DFT results

DFT-r2SCAN predicts that MnZr3N5 (C2/m) has a maximum local magnetic moment of 3.12 Bohr magnetons, a saturation magnetic polarisation Js of 0.00 T and a magnetic energy difference ΔE = E_other − EFM (lowest-energy other order) of -11 meV per magnetic atom.
DFT-r2SCAN predicts that Hg3BiSeS3Br (Pm) has an electronic contribution to the dielectric constant from r2SCAN of 7.98.
DFT-r2SCAN predicts that MgSrPF (P4/nmm) has a volume of 19.8 Å³/atom.
r²SCAN+rVV10 predicts that Bi2Ba3 (R-3c) has a K0 of 22 GPa.